{"compound": "cubic ZrSb", "space_group": "Fm-3m", "method": "r²SCAN", "D_calc [g cm⁻³]": 7.09, "cohesion energy [eV/atom]": 4.80, "density of states at the Fermi level [per eV per atom]": 0.657}
{"compound": "ZrSnO4", "space_group": "P2/c", "method": "r²SCAN", "D_calc [g cm⁻³]": 6.21, "energy relative to competing phases [meV per atom]": 40}
{"compound": "orthorhombic TbAgIn2", "space_group": "Cmcm", "method": "r²SCAN", "D_calc [g cm⁻³]": 8.90, "energy relative to competing phases [meV per atom]": 36, "density of states at the Fermi level [per eV per atom]": 0.40}
{"compound": "CaNi4Si", "space_group": "Cmmm", "method": "r²SCAN", "D_calc [g cm⁻³]": 6.27, "energy relative to competing phases [meV per atom]": -20, "cohesion energy [eV/atom]": 4.63, "density of states at the Fermi level [per eV per atom]": 0.48}
{"compound": "monoclinic PbMn24Si7O32F16", "space_group": "Cm", "method": "r2SCAN+U", "D_calc [g cm⁻³]": 4.30, "energy relative to competing phases [meV per atom]": 41}
{"compound": "monoclinic MnPd3Te8", "space_group": "C2/m", "method": "r2SCAN+rVV10", "D_calc [g cm⁻³]": 7.74, "energy relative to competing phases [meV per atom]": 18, "cohesion energy [eV/atom]": 3.42, "density of states at the Fermi level [per eV per atom]": 0.48}
{"compound": "Y3PtAg2", "space_group": "P4/mmm", "method": "r²SCAN", "D_calc [g cm⁻³]": 8.19, "energy relative to competing phases [meV per atom]": 25, "cohesion energy [eV/atom]": 4.61, "density of states at the Fermi level [per eV per atom]": 0.65}
{"compound": "tetragonal La2Cu2Sn", "space_group": "P4/mbm", "method": "r²SCAN", "D_calc [g cm⁻³]": 7.30, "energy relative to competing phases [meV per atom]": 69, "cohesion energy [eV/atom]": 4.24, "density of states at the Fermi level [per eV per atom]": 0.55}
{"compound": "Hf20VAg3Sn12", "space_group": "P-31m", "method": "r²SCAN", "D_calc [g cm⁻³]": 11.88, "energy relative to competing phases [meV per atom]": 54, "cohesion energy [eV/atom]": 5.35, "density of states at the Fermi level [per eV per atom]": 0.64}
{"compound": "InPaO4", "space_group": "I41/amd", "method": "r²SCAN", "D_calc [g cm⁻³]": 9.14, "energy relative to competing phases [meV per atom]": 54, "cohesion energy [eV/atom]": 6.32}
{"compound": "monoclinic Ag7Zn(P2O7)4", "space_group": "C2", "method": "r²SCAN", "D_calc [g cm⁻³]": 4.63, "energy relative to competing phases [meV per atom]": 14, "cohesion energy [eV/atom]": 4.55}
{"compound": "monoclinic La2SbN", "space_group": "P21/m", "method": "r²SCAN", "D_calc [g cm⁻³]": 6.32, "energy relative to competing phases [meV per atom]": -41, "cohesion energy [eV/atom]": 5.39}
{"compound": "orthorhombic K2FeF5", "space_group": "Pnma", "method": "r2SCAN+U", "D_calc [g cm⁻³]": 3.18, "energy relative to competing phases [meV per atom]": -16, "measured": "K2FeF5 (orthorhombic, Pn2_1a, Pna21): density = 3.16 g/cm³ (measured density)"}
{"compound": "rhombohedral Ti5Hg2C3", "space_group": "R-3m", "method": "r²SCAN", "D_calc [g cm⁻³]": 8.14, "energy relative to competing phases [meV per atom]": -14, "cohesion energy [eV/atom]": 5.48, "density of states at the Fermi level [per eV per atom]": 0.37}
{"compound": "BaCaSi", "space_group": "Pnma", "method": "r2SCAN+rVV10", "D_calc [g cm⁻³]": 3.49, "energy relative to competing phases [meV per atom]": -39, "cohesion energy [eV/atom]": 3.64}
{"compound": "PrAsO4", "space_group": "I41/a", "method": "r²SCAN", "D_calc [g cm⁻³]": 5.97, "energy relative to competing phases [meV per atom]": -231}
{"compound": "rhombohedral cobalt zirconium hexafluoride", "space_group": "R-3", "method": "r2SCAN+rVV10", "D_calc [g cm⁻³]": 4.05, "energy relative to competing phases [meV per atom]": 43, "cohesion energy [eV/atom]": 5.40}
{"compound": "orthorhombic La3Rh4Ge4", "space_group": "Immm", "method": "r²SCAN", "D_calc [g cm⁻³]": 8.23, "energy relative to competing phases [meV per atom]": -17, "cohesion energy [eV/atom]": 5.45, "density of states at the Fermi level [per eV per atom]": 0.48, "measured": "density = 8.32 g/cm³ (U3Ni4Si4 type)"}
{"compound": "monoclinic FeCo6In3", "space_group": "P21/m", "method": "r²SCAN", "D_calc [g cm⁻³]": 9.17, "energy relative to competing phases [meV per atom]": 154, "cohesion energy [eV/atom]": 3.92, "density of states at the Fermi level [per eV per atom]": 0.44}
{"compound": "Zr5Sn4", "space_group": "P63/mcm", "method": "r2SCAN+rVV10", "D_calc [g cm⁻³]": 7.77, "energy relative to competing phases [meV per atom]": -41, "cohesion energy [eV/atom]": 5.56, "density of states at the Fermi level [per eV per atom]": 0.47}
{"compound": "Nd4Zr3TiO14", "space_group": "R-3m", "method": "r²SCAN", "D_calc [g cm⁻³]": 6.23, "energy relative to competing phases [meV per atom]": 14}
{"compound": "tetragonal Pt5CdSi", "space_group": "P4/mmm", "method": "r²SCAN", "D_calc [g cm⁻³]": 16.69, "energy relative to competing phases [meV per atom]": 16, "cohesion energy [eV/atom]": 5.35, "density of states at the Fermi level [per eV per atom]": 0.62}
{"compound": "orthorhombic iron distannide", "space_group": "Fddd", "method": "r²SCAN", "D_calc [g cm⁻³]": 8.25, "energy relative to competing phases [meV per atom]": 159, "cohesion energy [eV/atom]": 3.57, "density of states at the Fermi level [per eV per atom]": 0.40}
{"compound": "orthorhombic Y6Cu2Ag", "space_group": "Immm", "method": "r2SCAN+rVV10", "D_calc [g cm⁻³]": 5.56, "energy relative to competing phases [meV per atom]": 28, "cohesion energy [eV/atom]": 4.31, "density of states at the Fermi level [per eV per atom]": 0.97}